Calculated properties

TiWPt2Al4 (space group Pmm2), neutral Pt-on-Al antisite (site 4 of 4), 32-atom cell by HSE03 -> near-Fermi-level density of states (DOS, window half-width ≈ 0.4 eV) 0.492 states/eV per atom
tetragonal MoW4O12 (space group I4/mmm, no. 139), neutral v_W center, supercell size: 34 atoms by DFT (LDA) -> near-Fermi-level density of states (DOS, window half-width ≈ 0.4 eV) 0.265 states/eV per atom, spin polarization P close to the Fermi level -5.21 %, maximum site-projected spin moment 1.486 μB
triclinic Al2PAs (space group P-1, no. 2) by SCAN+rVV10 -> near-Fermi-level density of states (DOS, window half-width ≈ 0.4 eV) 0.179 states/eV per atom
triclinic Zr2TiHfSe2Te6 (space group P1, no. 1) by optPBE-vdW -> near-Fermi-level density of states (DOS, window half-width ≈ 0.4 eV) 0.342 states/eV per atom
orthorhombic In2Sc2LuYO (space group Cmcm, no. 63) by DFT (r2SCAN) -> near-Fermi-level density of states (DOS, window half-width ≈ 0.4 eV) 0.467 states/eV per atom, enthalpy of mixing ΔH_mix from the I4/mmm end members Y2Sc2In2O and Lu2Sc2In2O 1.458 meV per atom
A15 Nb3Si (space group Pm-3n), In substituting for Si, 1 in 16 by r2SCAN+SOC -> near-Fermi-level density of states (DOS, window half-width ≈ 0.4 eV) 0.997 states/eV per atom
monoclinic NbTa3As2P2 (space group Cm, no. 8) by BLYP -> near-Fermi-level density of states (DOS, window half-width ≈ 0.4 eV) 0.219 states/eV per atom
orthorhombic SnAlCuSc (space group Pmmm, no. 47) by hybrid DFT (HSE06) -> near-Fermi-level density of states (DOS, window half-width ≈ 0.4 eV) 0.267 states/eV per atom
tetragonal titanium trialuminide (space group I4/mmm, no. 139), Hg_Al center (site 1 of 5), dopant: Hg, 8.33% by vdW-DF-cx -> near-Fermi-level density of states (DOS, window half-width ≈ 0.4 eV) 0.437 states/eV per atom
monoclinic Pt3Nb2 (space group C2/m, no. 12), Ag_Pt center (next to 8 Nb and 4 Pt), substitution level 1/21 by DFT (PBEsol) -> near-Fermi-level density of states (DOS, window half-width ≈ 0.4 eV) 0.630 states/eV per atom
hexagonal AlV4MgC2 (space group P-6m2, no. 187), Pb_Al center, substitution level 1/4 by hybrid DFT (HSE06) -> near-Fermi-level density of states (DOS, window half-width ≈ 0.4 eV) 0.433 states/eV per atom
monoclinic AuSc4Se3 (space group P2/c, no. 13), neutral H_i center, supercell size: 32 atoms by DFT (r2SCAN) -> near-Fermi-level density of states (DOS, window half-width ≈ 0.4 eV) 0.502 states/eV per atom
trigonal SnZrScC (space group P-3m1, no. 164), neutral v_Sn center, supercell size: 32 atoms by DFT (LDA) -> near-Fermi-level density of states (DOS, window half-width ≈ 0.4 eV) 0.427 states/eV per atom
tetragonal ZnScY2 (space group P4mm, no. 99) by N12 -> near-Fermi-level density of states (DOS, window half-width ≈ 0.4 eV) 1.299 states/eV per atom
AlB2-type YB2 (space group P6/mmm) by rMS-RPBEl -> near-Fermi-level density of states (DOS, window half-width ≈ 0.4 eV) 0.316 states/eV per atom
Ti4CuNi (space group P4/mmm) by DFT (r2SCAN) -> near-Fermi-level density of states (DOS, window half-width ≈ 0.4 eV) 0.725 states/eV per atom, shear modulus (VRH average) 61.09 GPa, Young's modulus (Voigt–Reuss–Hill average) 160.2 GPa, elastic modulus C11 235.0 GPa, elastic modulus C12 77.29 GPa, elastic modulus C13 120.0 GPa
cubic MnCrV2 (space group Fm-3m, no. 225), neutral Va_V center, supercell size: 32 atoms by hybrid DFT (HSE06) -> near-Fermi-level density of states (DOS, window half-width ≈ 0.4 eV) 0.518 states/eV per atom
tetragonal InAu5 (space group P4/mmm, no. 123), Ag_Au center (next to 9 Au and 1 In), substitution level 1/20 by DFT (PBEsol) -> near-Fermi-level density of states (DOS, window half-width ≈ 0.4 eV) 0.331 states/eV per atom
orthorhombic Sc3CAs (space group Cmcm, no. 63), neutral v_As center, supercell size: 30 atoms by DFT (PBEsol) -> near-Fermi-level density of states (DOS, window half-width ≈ 0.4 eV) 0.839 states/eV per atom
rhombohedral Cu8AgSe6 (space group R-3, no. 148), neutral v_Cu center (7-fold site), supercell size: 30 atoms by DFT (LDA) -> near-Fermi-level density of states (DOS, window half-width ≈ 0.4 eV) 0.591 states/eV per atom
trigonal SnW2NbS8 (space group P3m1, no. 156) by hybrid DFT (HSE06) -> near-Fermi-level density of states (DOS, window half-width ≈ 0.4 eV) 0.195 states/eV per atom
Ti3InN (space group Cmmm), As substituting for N, 1 in 6 by DFT (PBEsol) -> near-Fermi-level density of states (DOS, window half-width ≈ 0.4 eV) 0.691 states/eV per atom
tetragonal GaZnAu2Sr (space group I-4m2, no. 119), Cd_Ga center, substitution level 1/5 by AM05 -> near-Fermi-level density of states (DOS, window half-width ≈ 0.4 eV) 0.449 states/eV per atom
tetragonal PdIrY2C (space group P4/mmm, no. 123), Lu_Y center, substitution level 1/12 by hybrid DFT (HSE06) -> near-Fermi-level density of states (DOS, window half-width ≈ 0.4 eV) 0.337 states/eV per atom
trigonal PbTa2K3O9 (space group P-3m1, no. 164), neutral v_O center (next to 2 Ta), supercell size: 30 atoms by DFT (r2SCAN) -> near-Fermi-level density of states (DOS, window half-width ≈ 0.4 eV) 0.000 states/eV per atom
trigonal TaHf2S5Te (space group P3m1, no. 156) by vdW-DF3-opt1 -> near-Fermi-level density of states (DOS, window half-width ≈ 0.4 eV) 0.350 states/eV per atom
tetragonal CuNi2Ti (space group P4/mmm, no. 123) by optB86b-vdW -> near-Fermi-level density of states (DOS, window half-width ≈ 0.4 eV) 0.561 states/eV per atom
D022 niobium trialuminide, Bi_Nb center, substitution level 1/9 by DFT (PBEsol) -> near-Fermi-level density of states (DOS, window half-width ≈ 0.4 eV) 0.321 states/eV per atom
tetragonal Sn4Pt4Ba3 (space group I-42m, no. 121), Sr_Ba center, substitution level 1/9 by HISS -> near-Fermi-level density of states (DOS, window half-width ≈ 0.4 eV) 0.513 states/eV per atom
delta-Al3Pd2, Ca_Pd center, substitution level 1/18 by DFT (LDA) -> near-Fermi-level density of states (DOS, window half-width ≈ 0.4 eV) 0.257 states/eV per atom
cubic Al3Fe2Si (space group Fd-3m, no. 227) by AM05+SOC -> near-Fermi-level density of states (DOS, window half-width ≈ 0.4 eV) 0.597 states/eV per atom
Y2ZrN3 (space group I4/mmm) by r2SCAN+SOC -> near-Fermi-level density of states (DOS, window half-width ≈ 0.4 eV) 0.185 states/eV per atom